First-principles data

We ran r²SCAN+rVV10 on a (211)-oriented surface of chalcopyrite CuAlS2 and found that its surface energy per unit area is 0.97 J/m2.